(11-20)-oriented Sn2KAsBr2 surface (P-6m2), 6.3 Å thick | r2SCAN | surface formation energy: 0.29 J m⁻²
(11-20)-oriented AlInPSb surface (R3m), 10.8 Å thick | PW91 (remark: doubtful: it includes the strain energy of another functional's geometry) | surface formation energy: 0.58 J m⁻²
Ni3Sn4 (C2/m), (001) surface, 15.0 Å film | PBEsol | surface formation energy: 1.08 J m⁻²
Na3AsSe4 (P-421c), (100) surface, 14.8 Å film | PBE | surface formation energy: 0.21 J m⁻²